DFT results

formula & system & functional & remark & net number of Nb atoms deposited per unit area per cycle at 100 °C [atoms/nm²] & net number of Si atoms deposited per unit area per cycle at 100 °C [atoms/nm²] \\
\hline
NbSi2 thermal ALD with alternating Nb(CH3O)5 and Si3H8 pulses, Nb(CH3O)5 first, on Si-terminated NbSi2(10-12) & doses: 10 Pa for 2 s then 100 Pa for 10 s, with 5 s purges & a mean-field microkinetic model on optB88-vdW//rev-vdW-DF2 (worse than guessing on published processes) & this model missed its lab check; growth from the precursor alone may be false; the model has no sink for the precursor's carbon, so any that stays limits growth; saturation is unsure, as dense layers rebuild the surface; no growth of NbSi2, with solid SiC favoured; that may be false, as this functional puts deposition too far uphill & 0.00 & 0.00 \\